Calculated properties

HSE06 gives TlCa6La5Ga18O6S36 in P1 a calculated density of 3.81 g/cm³.
r2SCAN+rVV10 predicts that KCaSb in P4/nmm has a calculated density of 2.90 g/cm³, an energy relative to competing phases of 12 meV/atom and a cohesive energy of 2.95 eV atom⁻¹.
r²SCAN gives orthorhombic RbAlGeO4 in Pna21, no. 33 a calculated density of 3.65 g/cm³, an energy relative to competing phases of -24 meV/atom and a cohesive energy of 5.27 eV atom⁻¹.
r²SCAN gives LiMn2Pt5 in Cmmm a calculated density of 15.54 g/cm³, an energy relative to competing phases of 37 meV/atom, a cohesive energy of 5.14 eV atom⁻¹ and a density of states at the Fermi energy of 0.44 per eV per atom.